Calculated properties

1. HZO in Pc, #7, point defect Fe_Hf, total spin moment of 5 μB in the +1 charge state and 6 μB in the 0 charge state: DD-r2SCAN (remark: the same atoms are lower as another defect; the spin is unsure; the host also self-traps holes; such values missed their lab check) vertical hole photoionization energy of the defect in charge state +1 2.13 eV